According to HSE, HgC12N6H8Br2 (No. 2) has a calculated E_gap of 2.54 eV.
According to r²SCAN, Ag2ZnGa (Imm2) has a calculated E_gap of 0.00 eV.
According to r²SCAN, intermetallic VFeCoBe (No. 216) has a calculated E_gap of 0.22 eV.
According to HSE, MgSO3 (P21/c) has a calculated E_gap of 6.44 eV.
According to r²SCAN, Hf4AlC3 (P63/mmc) has a calculated E_gap of 0.00 eV.
According to HSE, Li3Y2NpS6 (C2/m) has a calculated E_gap of 1.95 eV.
According to HSE, Zn2BO3Br (No. 167) has a calculated E_gap of 4.77 eV.
According to HSE, C15H11ClLiN3O4 (No. 2) has a calculated E_gap of 3.61 eV.
At the r²SCAN level, intermetallic Ba6IrAu3 (No. 14) shows a calculated E_gap of 0.00 eV.
At the HSE level, cesium calcium technetium oxide (Cs3CaTc2O8) (No. 164) shows a calculated E_gap of 0.00 eV.
According to HSE, barium tantalum niobium oxide (BaTa2Nb2O6) (No. 123) has a calculated E_gap of 0.00 eV.
According to HSE, Ca3ZnSe4O12 (No. 88) has a calculated E_gap of 5.80 eV.